Computed values

Within DFT (PBEsol), TiNb3O8 [Immm] ((001) in-plane biaxial strain of -3%, no out-of-plane cell relaxation) is found to have a DOS within ~0.4 eV of E_F of 0.417 states/eV per atom, an E_strain of 41.34 meV per atom and a mean in-plane stress (negative in compression) of -20.67 GPa.
Within PBE+D3(BJ), ordered In0.5Ga0.5S0.5Se0.5 [P3m1] ((0001)-plane biaxial strain: +2.4%) is found to have a frequency of the lowest Γ-point optical mode (negative values denote imaginary frequencies) of 22.20 1/cm.
Within PBE+rVV10L, Au is found to have an elastic constant C44 of 30.97 GPa. As measured, it has a C44 of 42 GPa (cubic, single crystal, 296.5 K).
LiInTe2 [P-4m2] was studied in PET-OMat-S (machine-learned potential), where its elastic constant C44 equals 9.76 GPa.
GaAlBi2 [P3m1] was studied in PET-OMat-S (machine-learned potential), where its mean atomic volume equals 34 A^3/atom.
Within SevenNet-0 (machine-learned potential), LiScF4 [R-3m] (remark: without LO-TO splitting) is found to have a highest optical phonon frequency at Γ of 470 1/cm.
C [Fd-3m] (uniaxially strained by -3% along [001]) was studied in MACE-MPA-0 (machine-learned potential), where its E_strain equals 11.52 meV per atom and its axial stress under uniaxial loading (tensile positive) equals -21.95 GPa.
A sheet of TiTe2 (+3.6% biaxial strain in its plane) was studied in DFT (PBE), where its average distance from each atom to its closest neighbor equals 2.806 Å, its thickness excluding van der Waals radii equals 3.371 Å, its shortest Te–neighbor distance in the first coordination shell equals 2.806 Å and its maximum first-shell Te–neighbour separation r_max equals 2.806 Å.